Computed values

gaseous CFCl3, name: trichlorofluoromethane by PBE0-D3(BJ)//ωB97X-D3(BJ) (remark: not checked against measurements) => first adiabatic ionization energy (cation fragmented but still loosely held together) 11.13 eV, adiabatic electron affinity (anion strongly elongated) 0.94 eV, vertical photodetachment energy of the anion (markedly stretched structure) 2.95 eV
[MoOF3(H2O)2]⁰(aq), distorted octahedral, S = 1/2 by ωB97M-V/SMD//B3LYP-D4 with no outer waters => HOMO level -9.216 eV, energy of the lowest unoccupied molecular orbital (which may be diffuse) -0.089 eV, solvation energy from a continuum solvent model -144.0 kJ mol⁻¹, net dipole moment 12.85 D
Be + Fe system (two neutral atoms in free space), lowest electronic state found, unrestricted calculation by scalar-relativistic CCSD(T) (remark: unlike r2SCAN's) => Nα − Nβ at R = 0.8 Å 0.00, Nα − Nβ at R = 1.6 Å 4
RuAl (space group Pm-3m), Ge on Al's site by LAK + defect scattering theory (remark: not checked against measurements) => specific residual resistivity (dilute limit) 0.465 μΩ cm per at.%
gas-phase dissociative electron attachment e⁻ + AlMe2(CH2tBu) → AlMe(CH2tBu) + CH3⁻ by B2GP-PLYP-D3(BJ)//ωB97X-D3(BJ) (remark: not checked against measurements) => thermodynamic threshold energy at 0 K 3.48 eV
SiH on Rh(211), slab cell with a surface area of 1.07 nm² by rev-vdW-DF2 (remark: at best metastable in rev-vdW-DF2) => work function Φ at 16.9 nm⁻² 4.36 eV, average Bader charge per adsorbate at a coverage of 16.9 nm⁻² 0.52 e
bare W(110), Mo atom (in Cl4Mo; bonded to 4 Cl, and to 2 W of the surface) of the adsorbed product of the step MoCl5 → MoCl4* + Cl*, coverage 0.88 per nm² by r2SCAN on r2SCAN+rVV10 geometries (remark: the product may have lower forms) => ground-state q_Bader(Mo) 0.80 e, final-state partial charge on Mo from Bader analysis, including the charge of the core hole 0.47 e, Bader electrons gained by the adsorbate upon core-hole creation (overestimates the charge transfer) 1.19
monoclinic hafnium oxide (space group P21/c, No. 14), Rh-on-Hf substitution (Rh_Hf), total spin moment of 2 μB in the +1 charge state and 1 μB in the 0 charge state by HISS (remark: the spin is unsure) => ΔQ in the one-dimensional configuration coordinate diagram (+1/0) 2.84 amu^½ Å, max. atomic displacement, +1/0 0.20 Å
stack of nitrided SiO2 on the polar faces of 4H-SiC, interface 1, the Si face, (0001), of 4H-SiC against nitrided SiO2 by HSE06 (remark: one small model of the interface; this method missed its lab check) => valence band offset (VBM of 4H-SiC less that of amorphous SiO2) 2.56 eV, conduction band offset (CBM of amorphous SiO2 less that of 4H-SiC) 1.78 eV
amorphous SiO2 surface bearing 4.1 OH groups per nm², reaction O-H* + MoO2Cl2 → O-MoO2Cl* + HCl at a full inhibitor layer of pivalic acid (bound by tBuCOOH + OH* → C5H9O2* + H2O; 2.8 per nm²), less one molecule per cell,, in-plane cell area 1.45 nm² by r2SCAN+rVV10 (remark: one patch of a glass that a learned potential made; the slab has a lower form) => transition-state Bader charge of the reacting O atom -1.43 e, transition-state Bader charge of the reacting H atom 0.51 e, transition-state Bader charge of the reacting Mo atom 2.61 e, transition-state Bader charge of the reacting Cl atom -0.52 e
free-standing (010) slab of monoclinic (P21/c) Hf0.5Zr0.5O2 with 7 cation layers, plane-by-plane Hf/Zr ordering, uncovered surfaces by HSE06 on r2SCAN+rVV10 geometries (remark: this method missed its lab check; the k-mesh can miss a band edge) => ionization energy (IE) from the bulk VBM to the mean vacuum level of the two faces 8.91 eV
B1 magnesium oxide, O interstitial (O_i), charge state -1, total spin 1/2, approximate point group D3d (-3m) by DD-PBE0 on HSE06 geometries (remark: this charge is never the stable one) => total magnesium spin population -0.01 electrons, total oxygen spin population 1.01 electrons